| formula | symmetry | functional | remark | bulk-to-shear modulus ratio | longitudinal speed of sound [km/s] | v_t [km/s] | mean sound velocity v_m [km/s] | Debye temperature θ_D [K] | κ_L,min [W/m-K] |
|---|---|---|---|---|---|---|---|---|---|
| tetragonal AlHg2AgTe4 | #121 | r2SCAN+rVV10 | - | 3.11 | 3.14 | 1.49 | 1.68 | 156 | 0.33 |
| Mg2FePtO6 | R3 | r2SCAN+U | - | 2.16 | 6.58 | 3.52 | 3.93 | 535 | 1.6 |
| Ba2V5O9 | P4/mmm | r2SCAN+U | - | 1.49 | 7.26 | 4.32 | 4.78 | 623 | 1.7 |
| orthorhombic GaRhLa | #62 | DFT-r2SCAN | metallic, and in good metals electrons carry most of the heat | 2.66 | 4.02 | 2.01 | 2.26 | 244 | 0.59 |